With MACE-MPA-0 (machine-learned potential), we obtain for LaLuO3 (P-6m2) a bulk modulus B of 93 GPa.
Calculations on a (0001)-oriented CmCl3 surface (P63/m) (slab thickness = 8.2 Å) with DFT (r2SCAN) yield a CBM depth below vacuum of 3.96 eV.
Calculations on LiAgAl2S4 (I-4) with DD-r2SCANH yield a calculated E_g of 4.71 eV.
Calculations on a (001) thin film of Ag4Cu (~9 Å thick ({111} of the parent cubic lattice), outermost Ag replaced by Li) with hybrid DFT (HSE06) yield a density of states within about 0.2 eV of the Fermi energy of 0.259 states/eV per atom.
Calculations on a (10-10)-oriented Pb3SnS4 surface (R-3m) (slab thickness = 4.8 Å) with DFT (r2SCAN) yield a specific surface energy of 0.26 J/m2.
Calculations on Ti5NbCo4 (P4/mmm) with DFT (PBEsol) yield a wavenumber of the lowest-lying optical phonon at the Brillouin zone centre (negative if imaginary) of 63.71 cm⁻¹.
Calculations on a (110) thin film of Mg4ZnGa (slab thickness of about 12 Å) with WC (remark: doubtful) yield a density of states within about 0.2 eV of the Fermi energy of 0.493 states/eV per atom.
With hybrid DFT (HSE06), we obtain for a (010)-oriented Sn5S6 surface (C2/m) (slab thickness = 11.2 Å) a specific surface energy of 0.37 J/m2.